Simulation summary

[LAK on r²SCAN geometries] reduced-density amorphous InGaZnO4 (ρ = 4.75 g cm⁻³), In atom (bonded to 5 O and 1 H; to 5 O without the defect; 2.04 Å from the defect) at an O vacancy holding one H (charge -1; as H on metal; the missing O was bonded to 2 In and 1 Ga; nearest metals Ga at 1.9 Å, In at 2.0 Å, In at 2.2 Å, Zn at 3.3 Å and Zn at 3.4 Å) (remark: such values missed their lab check, which had only other elements; a learned potential made the glass; the structure isn't a minimum in HSE06; metals trap two of the electrons, and in HSE06 such forms are almost never as stable as charge +1; the sign means little, as η is near 1): quadrupole coupling constant C_Q of ¹¹⁵In = 175 MHz